## Cmc2<sub>1</sub> K<sub>2</sub>S<sub>3</sub>(110) with a Fm-3m TiC(100) overlayer
r2SCAN+rVV10 results
remark: this method failed a lab check: work of separation
interface separation energy: 0.43 J/m2

## P-6m2 WC(11-20) on top of Pnma Ca<sub>2</sub>Sn(100)
r2SCAN+rVV10 with HSE06 band edges results
remark: this method failed a lab check: a barrier's change between two metals on one substrate
electron injection barrier: 0.28 eV
hole injection barrier: 0.10 eV

## interface of LaScO<sub>3</sub> with Sr<sub>0.5</sub>Ca<sub>0.5</sub>Zr<sub>0.75</sub>Ti<sub>0.25</sub>O<sub>3</sub>, pseudomorphic on Sr<sub>0.5</sub>Ca<sub>0.5</sub>Zr<sub>0.75</sub>Ti<sub>0.25</sub>O<sub>3</sub>(001)
a dielectric-dependent hybrid + spin-orbit coupling results
remark: this method failed a lab check: barrier for electrons
conduction band offset (Sr<sub>0.5</sub>Ca<sub>0.5</sub>Zr<sub>0.75</sub>Ti<sub>0.25</sub>O<sub>3</sub> relative to LaScO<sub>3</sub>): -1.770 eV

## Ir(111) on Sr-ended SrVO3(001) (cubic perovskite structure)
r2SCAN+rVV10 results
remark: this method failed its lab check
work of interfacial separation per unit area: 1.50 J/m2
min(W<sub>sep</sub>, 2γ_metal): 1.50 J/m2
equilibrium wetting angle θ<sub>eq</sub>: 119 °

## O as an interstitial at the interface of TiSi(111) on Si(001), 1.12×10¹⁴ per cm²
HSE06 hybrid DFT results
remark: another sort of site lies lower; this method puts another site lower; an idealized interface; the same calculation in r2SCAN failed its lab check
energy of segregation from the silicon interior to the interface: -0.55 eV
impurity segregation energy (interface minus bulk TiSi): -1.92 eV
site energy inside TiSi with respect to that inside Si: 1.37 eV
Δφ<sub>Bn</sub>, doped minus clean interface: 0.02 eV

## NbZn<sub>3</sub> contact on 4H-SiC(000-1)
r2SCAN meta-GGA results
γ<sub>int</sub>: 1.69 J/m2

## I4<sub>1</sub>/amd CaCrO<sub>4</sub>(100) covered by P-3m1 Ge<sub>2</sub>As<sub>2</sub>Te<sub>5</sub>(0001)
r2SCAN+rVV10 with HSE06 band edges results
valence band offset (Ge<sub>2</sub>As<sub>2</sub>Te<sub>5</sub> relative to CaCrO<sub>4</sub>): 3.30 eV
conduction band offset (Ge<sub>2</sub>As<sub>2</sub>Te<sub>5</sub> relative to CaCrO<sub>4</sub>): 0.19 eV

## nitrogen substitutional impurity on the carbon site at the interface between SiO<sub>2</sub> and 4H-SiC(0001), 1.74 x 10^14 cm^-2
HSE06 hybrid DFT results
remark: a nearly equal site gives another shift; a lone dopant may differ; an idealized interface; this method failed its lab check
segregation energy from bulk 4H-SiC: -0.10 eV

## interface of LaSc<sub>0.75</sub>Al<sub>0.25</sub>O<sub>3</sub> with PbSnO<sub>3</sub>, pseudomorphic on PbSnO<sub>3</sub>(001)
a dielectric-dependent hybrid + spin-orbit coupling results
valence band offset (LaSc0.75Al0.25O3 relative to PbSnO3): -0.615 eV
calculated band gap of LaSc0.75Al0.25O3: 6.208 eV
calculated band gap of PbSnO<sub>3</sub>: 3.003 eV

## Ag(001) on BaO-ended BaZrO3(001) (cubic perovskite structure)
r2SCAN+rVV10 with HSE06 band edges results
electron injection barrier: 2.12 eV

## C2/c Bi<sub>2</sub>Ti<sub>4</sub>O<sub>11</sub>(100) with a F-43m GaP(100) overlayer
r2SCAN+rVV10 results
interface separation energy: 0.39 J/m2
d<sub>min</sub> (film–substrate): 1.91 Å
interface dipole Δ: 0.95 eV

## Im-3m Nb(110) on top of Fddd Sc<sub>2</sub>S<sub>3</sub>(001)
r2SCAN+rVV10 with HSE06 band edges results
remark: this method failed a lab check: a barrier's change between two metals on one substrate
electron injection barrier: 0.21 eV
hole injection barrier: 1.72 eV

## F-43m YNiSb(110) with a P6<sub>3</sub>/mmc Co(10-11) overlayer
r2SCAN+rVV10 results
d<sub>min</sub> (film–substrate): 2.30 Å
interface dipole Δ: 1.26 eV

## interface of La<sub>0.5</sub>Bi<sub>0.5</sub>Sc<sub>0.5</sub>Lu<sub>0.5</sub>O<sub>3</sub> with Pb<sub>0.5</sub>Ba<sub>0.5</sub>ZrO<sub>3</sub>, pseudomorphic on La<sub>0.5</sub>Bi<sub>0.5</sub>Sc<sub>0.5</sub>Lu<sub>0.5</sub>O<sub>3</sub>(001)
a dielectric-dependent hybrid + spin-orbit coupling results
remark: this method failed a lab check: barrier for electrons
conduction band offset (Pb0.5Ba0.5ZrO3 relative to La0.5Bi0.5Sc0.5Lu0.5O3): 0.052 eV

## Pnma BaCO<sub>3</sub>(001) covered by P-3m1 SnS<sub>2</sub>(0001)
r2SCAN+rVV10 with HSE06 band edges results
valence band offset (SnS<sub>2</sub> relative to BaCO<sub>3</sub>): -0.90 eV
conduction band offset (SnS<sub>2</sub> relative to BaCO<sub>3</sub>): -4.88 eV

## R-3m RbErO2(0001) on I4/mmm Ca4As2O(001)
r2SCAN+rVV10 with HSE06 band edges results
remark: 4f levels left out
valence band offset (RbErO<sub>2</sub> relative to Ca<sub>4</sub>As<sub>2</sub>O): 1.07 eV
conduction band offset (RbErO<sub>2</sub> relative to Ca<sub>4</sub>As<sub>2</sub>O): 4.30 eV